Calculated properties

Within r2SCAN+rVV10, monoclinic Cs3TlO3 in C2/m, no. 12 is found to have a mean atomic volume of 25 A^3/atom.
hexagonal La3NiWO6S3 in P6_3/m, no. 176 was studied in r2SCAN, where its O quadrupolar coupling magnitude equals 2.29 MHz, its frequency of the uppermost O NQR line equals 0.611 MHz, its Vzz at the S nucleus equals 10.5 ×10²¹ V/m², its S-site field-gradient asymmetry parameter equals 0.96, its S quadrupolar coupling magnitude equals 17.7 MHz and its frequency of the uppermost S NQR line equals 10.1 MHz.
Within r2SCAN, ScTiP2 in R-3m is found to have a mean atomic volume of 17 A^3/atom.
Mg6Pt2Sn in Immm was studied in r2SCAN, where its Pt 5d electron count per atom (filled states) equals 9.5, its occupied Pt 5d band center relative to the Fermi level equals -3.52 eV, its Sn 5s electron count per atom (filled states) equals 1.7, its occupied Sn 5s band center relative to the Fermi level equals -7.83 eV, its Sn 5p electron count per atom (filled states) equals 4.0 and its occupied Sn 5p band center relative to the Fermi level equals -3.00 eV.
rhombohedral CaNi6Al12 in R-3m, no. 166 was studied in r2SCAN, where its electronic density of states at the Fermi level N(EF) equals 0.15 per eV per atom.
orthorhombic Hf2ZrSe in Cmcm, no. 63 was studied in r2SCAN, where its average imaginary part of the interband relative permittivity (800–2500 nm) equals 37.
Fe2MoAl in Fm-3m was studied in r2SCAN, where its rigidity modulus equals 93.5 GPa, its E equals 234 GPa, its ν equals 0.25, its D_calc equals 7.51 g cm⁻³, its bulk modulus equals 158 GPa and its Ranganathan–Ostoja-Starzewski anisotropy index equals 0.72.
Within r2SCAN+rVV10, monoclinic Sn3AsTeS in P2_1/m, no. 11 is found to have a plasma energy ħω_p of 3.44 eV, a vF,rms of 6.67 ×10⁵ m/s, a figure of merit ρ0λ of 29.8 ×10⁻¹⁶ Ω m², a plasma frequency along the direction where it is lowest of 0.70 eV, a highest plasma frequency ωp in any direction of 4.51 eV and a figure of merit ρλ along the optimal transport axis of 18.1 ×10⁻¹⁶ Ω m².